DFT-r2SCAN run on amorphous InGaZnO4 cooled from the melt at 270 K/ps, Zn atom (bonded to 5 O; 3.07 Å from the defect) at an O vacancy holding one H (charge -1; as H on metal; the missing O was bonded to 2 In, 1 Ga and 1 Zn; nearest metals Zn at 1.8 Å, In at 1.8 Å, Ga at 1.9 Å, In at 2.7 Å and Ga at 3.3 Å) (remark: not checked against measurements; a learned potential made the glass; it may ionize in a larger cell; metals trap two of the electrons, and in HSE06 such forms are almost never as stable as charge +1; includes a lasting rearrangement of the glass; without the cell's charged background, about 0.2 eV higher per unit of positive charge; with the core hole its sign may differ) finished: initial-state Zn 1s binding energy relative to the average for zinc in the defect-free film = -0.30 eV, Zn 1s binding energy shift without final-state effects, relative to the same atom in the absence of the defect = -0.21 eV